Calculated properties

With DFT (r2SCAN), we obtain for a free-standing 1.91 nm diameter [2-1-10] nanowire of MoP in P-6m2 (64 atoms per repeat, as Mo32P32) (remark: magnetic here, unlike the bulk, perhaps spuriously) a density of states at the Fermi level of 0.526 states/(eV atom).